Simulation summary

Compound & Symmetry & Functional & Complexity factor N$_v$*K* for electrons \\
\hline
rock-salt CaTe & - & derived from a calculation of effective masses (r2SCAN on HSE06's structure, without spin-orbit coupling) & 4.2 \\
YCuTe$_2$ & P3m1 & derived from a calculation of effective masses (r2SCAN on HSE06's structure, without spin-orbit coupling) & 5.0 \\
BiCuS$_2$ & R$\bar{3}$m & derived from a calculation of effective masses (r2SCAN on HSE06's structure, without spin-orbit coupling) & 4.3 \\